Formula & Symmetry & Case & Theory & Remark & Change in the relaxed work of separation per Sn atom (its segregation energy from the crystal to the new surface, negative if it embrittles) [eV] & Relative change in the relaxed work of separation (from the pure crystal's) [%] \\
\hline
copper & Fm$\bar{3}$m & cleavage along a (100) plane doped with Sn at Cu sites, Sn areal density 3.92 nm⁻², i.e. 1 per 4 in-plane primitive cells, uncharged cell, interlayer spacing 1.79 Å at the cut & PBEsol on rescaled r²SCAN geometries & the same calculation in r2SCAN missed its lab check & -1.43 & -24.8 \\
cobalt metal & P6$_3$/mmc & cleavage along a (0001) plane doped with Sn at Co sites, Sn areal density 4.78 nm⁻², i.e. 1 per 4 in-plane primitive cells, uncharged cell, interlayer spacing 1.98 Å at the cut & RPBE on rescaled PBEsol geometries & the same calculation in PBEsol missed its lab check & -2.09 & -40.1 \\
Fe & Im-3m & cleavage through a sheet of Sn on Fe sites in the (110) plane, 4.55 Sn per nm² or 1 per 4 primitive cells of the plane, neutral cell, cut between atomic planes 1.97 Å apart & PBEsol & this method missed its lab check & -2.54 & -31.4 \\